Simulation summary

formula	space group	case	theory	electronic density of states near the Fermi level (within about 0.4 eV) [states/eV per atom]
Ca$_{2}$SnBiO$_{6}$	No. 146	neutral H$_\text{i}$ defect, 30-atom cell	mBEEF	0.073
Ga4AlN2As3	R3m	neutral N vacancy (next to 4 Ga), 30-atom cell	vdW-DF2	0.195
Ge$_{2}$Si$_{5}$C$_{5}$Sn$_{2}$	No. 160	neutral V$_\text{Ge}$ defect (site 1 of 2), 42-atom cell	r2SCAN meta-GGA	0.120
La3Au2Ag3	P-62m	neutral H interstitial, 24-atom cell	AM05	0.711
CaZn2Ga3	P6/mmm	-	HSE03	0.307
Mo5Ir4Rh	P4/mmm	W substituting for Mo (site 2 of 3), 10% W	r2SCAN+SOC	0.582
Ti4N3	Cmmm	Sn substituting for Ti (5-fold site), 1 in 16	BEEF-vdW	0.532
Ti$_{2}$Nb$_{2}$Ge$_{7}$Si	No. 5	neutral V$_\text{Nb}$ defect (next to 8 Ge and 2 Si), 24-atom cell	optB86b-vdW	0.389
NiCu$_{2}$Al	No. 119	neutral Al$_\text{Ni}$ defect, 32-atom cell	r2SCAN+rVV10	0.383
Zr$_{4}$CoCu$_{3}$	No. 25	neutral V$_\text{Zr}$ defect (next to 7 Cu), 32-atom cell	HSE03	0.780
Ti$_{2}$NbMo$_{3}$N$_{6}$	No. 146	W$_\text{Ti}$ defect (site 1 of 2), 1 in 8	WC	0.362
Ta$_{2}$W$_{2}$MoS$_{10}$	No. 8	-	rVV10	0.264